Calculated properties

At the r²SCAN+rVV10 level, In10Ga4Se21 [P31c, trigonal] shows an E_f of -0.7 eV per atom. According to DFT-r2SCAN, Al3Ti8N7 [R-3m, rhombohedral] has an E_f of -1.6 eV per atom. According to DFT-r2SCAN, AlZrTe [P4/nmm, tetragonal] has an E_f of -0.7 eV per atom. At the r²SCAN+rVV10 level, Na4SnS4 [P-421c] shows an E_f of -1.2 eV per atom. According to r²SCAN+rVV10, SnSe [Cmmm] has an E_f of -0.4 eV per atom. When SnSe (SOL-B) is measured, the formation enthalpy is -22.6 kcal/mol, or -0.49 eV/atom (298 K). At the DFT-HSE06 level, KGaTe2 [I4/mcm] shows an E_f of -0.8 eV per atom. At the r²SCAN+rVV10 level, SnV2I6 [P-31m, trigonal] shows an E_f of -0.7 eV per atom. At the DFT-r2SCAN level, SrIr2Si2 [I4/mmm, tetragonal] shows an E_f of -1.0 eV per atom.